DFT results

Within r2SCAN meta-GGA, an In atom (bonded to 5 O; 4.00 Å from the defect) at an O vacancy holding one H (charge +1; as H on metal; the missing O was bonded to 1 Ga and 2 Zn; nearest metals Zn at 2.1 Å, Ga at 2.2 Å, Zn at 2.5 Å, Zn at 3.3 Å and Ga at 3.8 Å) in underdense amorphous InGaZnO4 of density 5.53 g/cm³ (remark: not checked against measurements; a learned potential made the glass; includes a lasting rearrangement of the glass; without the cell's charged background, about 0.2 eV higher per unit of positive charge; with the core hole its sign may differ) is found to have an initial-state indium 1s core-electron binding energy minus its mean value in the film without defects of 0.25 eV and an initial-state In 1s core-level binding energy shift relative to the same atom in the defect-free structure of 0.35 eV.